Calculated properties

compound & system & functional & remark & ΔE of the lowest split CBM level (doped minus undoped) [eV] & spectral weight of the lowest sublevel of the split CBM [%] & doping-induced shift of the second-lowest level of the split conduction band edge [eV] & spectral weight carried by the second-lowest level arising from the conduction-band-edge splitting [%] \\
\hline
Bi-substituted SiGe (F-43m, 3.12% Bi occupancy on the Si site, 7.3×10²⁰ cm⁻³) & ordered alloy, periodic array of neutral dopants, at the undoped r2SCAN lattice, no spin-orbit coupling & LAK on r²SCAN geometries & not checked against measurements & -0.088 & 80 & 0.056 & 13 \\